DFT results

We ran r²SCAN on r²SCAN+rVV10 geometries on reacted PF5 (split into F4HOP (with OH from the slab, with no bond to the surface) and F (on Si)) on α-cristobalite SiO2(101) slab with single (Q3) silanols at a coverage of 4.9 nm⁻² (surface coverage 0.61 nm⁻²) (remark: other products may be lower) and found that its adsorbate-induced VL shift vs. the surface before adsorption is 0.36 eV.
We ran r²SCAN on r²SCAN+rVV10 geometries on reacted SO2 (inserted into a surface Si-Si bond) on (2×1)-reconstructed Si(100) surface with each dimer atom capped by one Cl (surface coverage 0.85 nm⁻²) (remark: other products may be lower) and found that its adsorbate-induced VL shift vs. the surface before adsorption is -0.04 eV.
We ran r²SCAN on r²SCAN+rVV10 geometries on the adsorbed product of the step O-H* + Si(nPr)Cl3 → O-Si(nPr)Cl2* + HCl on hydroxylated m-HfO2(-111) slab with 2.3 singly coordinated and 2.3 bridge-bonded OH groups per nm² of surface (surface coverage 0.76 nm⁻²) (remark: the product may have lower forms) and found that its adsorbate-induced VL shift vs. the surface before adsorption is 0.23 eV.
When intact adsorbed aniline on amorphous Al2O3 with 7.2 F atoms/nm² (surface coverage 0.90 nm⁻²) is calculated with r²SCAN on r²SCAN+rVV10 geometries (remark: one small patch, and a learned potential made the glass; the surface is metastable, as it has a lower form; a bond of the surface opens), the adsorbate-induced VL shift vs. the surface before adsorption is -0.76 eV.
We ran r²SCAN on r²SCAN+rVV10 geometries on intact adsorbed SiMe2(NMe2)2 on bare amorphous InGaZnO4 (coverage 0.86 per nm²) (remark: one small patch, and a learned potential made the glass) and found that its adsorbate-induced VL shift vs. the surface before adsorption is -1.93 eV.
We ran r²SCAN on r²SCAN+rVV10 geometries on intact adsorbed HfI4 on amorphous Si3N4 slab terminated by NH2 (4.3 nm⁻²) and NH (4.3 nm⁻²) (surface coverage 0.86 nm⁻²) (remark: one small patch, and a learned potential made the glass; the surface is metastable, as it has a lower form; at best metastable, as a reacted form is lower) and found that its adsorbate-induced VL shift vs. the surface before adsorption is 1.90 eV.
When the adsorbed product of the step Hf(NMe2)4 → Hf(NMe2)3* + NMe2* on clean anatase TiO2(101) (surface coverage 0.86 nm⁻²) is calculated with r²SCAN on r²SCAN+rVV10 geometries (remark: the product may have lower forms), the adsorbate-induced VL shift vs. the surface before adsorption is -1.23 eV.
We ran r²SCAN on r²SCAN+rVV10 geometries on the adsorbed product of the step O-Zr(NMe2)3* + H2O → O-Zr(NMe2)2(OH)* + HNMe2 (earlier: Zr(NMe2)4 binds at O-H and loses NMe2 as HNMe2) on OH-terminated m-ZrO2(-111) (4.5 bridging OH nm⁻²) (surface coverage 0.75 nm⁻²) (remark: the product may have lower forms) and found that its adsorbate-induced VL shift vs. the surface before adsorption is -0.26 eV.